DFT results

[r2SCAN ΔSCF on r2SCAN+rVV10 geometries] pristine Ru(0001), As atom (bonded to 3 H, and to Ru of the surface) of intact adsorbed AsH3, surface coverage 0.99 nm⁻² (remark: not checked against measurements; at best metastable, as a reacted form is lower): As 3d5/2 chemical shift from arsenic bonded to 3 H in the free AsH₃ molecule, vacuum-referenced by adding the adsorbate-free surface's work function = -1.43 eV, initial-state As 3d5/2 binding energy shift (vs. As bound to 3 H in gaseous AsH₃, work function of the adsorbate-free surface added) = 1.83 eV, core-hole relaxation component of the arsenic 3d5/2 binding energy shift relative to As bonded to 3 H in an isolated AsH₃ molecule, vacuum-aligned by adding the work function of the adsorbate-free slab = -3.26 eV